Simulation summary

HSE12 predicts that a (010)-oriented surface of disodium acetylide (NaC) (space group Immm) (16.2 Å thick film) has an ionization potential of 6.35 eV.
EAM (force field) gives PdW₄Ta₅ (space group P4/mmm) a volume of 17.0 Å³/atom.
PBEsol predicts that a substitutional Cr impurity at the Mo site in AlMoNbC (space group P6₃mc) (1/8 substitution) has a density of states within about 0.4 eV of the Fermi level of 0.475 states/eV per atom.
r2SCAN+SOC gives an Ag₃CaSr(001) slab (space group Cmcm) (9.3 Å thick film) a work function of 3.17 eV.
r²SCAN gives a neutral vacancy on the Si sublattice (next to 4 Si, 2 Ta and 2 Ti) in ordered Zr₀.₅Ti₀.₅TaSi₄ (space group Amm2) (relative to the pure elements, supercell of 36 atoms) a formation energy of 0.39 eV.
r²SCAN predicts that a HgP₂(001) slab (space group P4₃2₁2) (4.9 Å thick film) has an electron affinity of 3.53 eV.
PBEsol predicts that a VInCsCl₆(112̄0) slab (space group P312) (9.8 Å thick film) (remark: not the ground state; doubtful: the cells may differ in a second way, such as a distortion that only some of them made, so their differences needn't come from the stated change) has a work function of 4.54 eV.
r2SCAN+rVV10+SOC predicts that an In₅NP₂As₂(010) slab (space group Cm) (6.1 Å thick film) (remark: doubtful: it includes the strain energy of another functional's geometry) has a surface energy of 0.81 J/m2.